a (10-11)-oriented Pt2PdGe4 surface (R-3m, No. 166) (10.2 Å film) was studied in HSE (remark: doubtful: it includes the strain energy of another functional's geometry), where its surface energy per unit area equals 0.8 J/m^2.
Within r²SCAN, the point defect Bi_Ti in K2TiNbO6 (P4mm, No. 99) (1 in 4) is found to have a unit-cell parameter a of 3.989 Å, a lattice constant c of 8.057 Å, a mean dopant–neighbour distance over the 6 closest atoms of 2.087 Å and a relative change in volume per atom of 1.603 %.